Computed values

Calculations on L12 Pt3Ti in Pm-3m, no. 221 with HSE06 (remark: without LO-TO splitting) yield a maximum zone-center phonon frequency (no LO-TO splitting) of 173 cm⁻¹.

Calculations on In2CsFrS4 in C2, no. 5 with PET-MAD-S 1.6 (machine-learned potential) yield a B_0 of 15 GPa.

Calculations on Ba2N2H in C2/c, no. 15 with vdW-DF2 yield a ΔH_f of -0.85 eV/atom.

With rVV10, we obtain for LaSeAt in R-3m, no. 166 a volume of 39.2 Å³ per atom.